[PBE+D3(BJ)] Zn5S4Te (R3m) (remark: doubtful: it includes the strain energy of another functional's geometry): heat of formation = -0.72 eV atom⁻¹
[GGA-PBE] HfSiC₂ (P3m1): heat of formation = -0.14 eV atom⁻¹
[GGA-PBEsol] Pb₂HfZrO₆ (P4/mmm): heat of formation = -2.51 eV atom⁻¹
[MACE-MPA-0 (machine-learned potential)] Mg₂SiGeO₆ (R3): heat of formation = -2.49 eV atom⁻¹
[GGA-PBEsol] SmCuSn (P6₃mc): heat of formation = -0.50 eV atom⁻¹
[PET-MAD-S 1.6 (machine-learned potential)] Mg₂Pb (Fm3̄m): heat of formation = -0.17 eV atom⁻¹ [measured: formation enthalpy = -52.72 kJ/mol (antifluorite, 300 K)]
[GGA-PBE] Ba₂TiSnO₆ (Pmm2): heat of formation = -2.63 eV atom⁻¹
[RPBE] PtGe₂ (Pnnm) (remark: doubtful: it includes the strain energy of another functional's geometry): heat of formation = -0.29 eV atom⁻¹
[GGA-PBEsol] Hf₂GeO₆ (Immm): heat of formation = -2.74 eV atom⁻¹
[optB88-vdW] Ti₄NbN₅ (I4/mmm) (remark: doubtful: it includes the strain energy of another functional's geometry): heat of formation = -1.85 eV atom⁻¹
[PBE+U] Eu₂Cu₉Mn₃P₇ (Pm): heat of formation = -0.40 eV atom⁻¹
[LDA] Ga₅AlN₅P (P3m1) (remark: doubtful: it includes the strain energy of another functional's geometry): heat of formation = -0.75 eV atom⁻¹
[PBE+D3(BJ)] β-quartz GeO₂ (P6₂22): heat of formation = -1.49 eV atom⁻¹ [measured: GeO2 (phase not stated): formation enthalpy = -580 kJ/mol (298 K)]
[r²SCAN] NbSbI (P3m1) (remark: doubtful: it includes the strain energy of another functional's geometry): heat of formation = -0.10 eV atom⁻¹
[GGA-PBEsol] Mn2Co3Au3 (P-4m2): heat of formation = 0.10 eV atom⁻¹
[GGA-PBEsol] PbZnS2 (P3m1): heat of formation = -0.50 eV atom⁻¹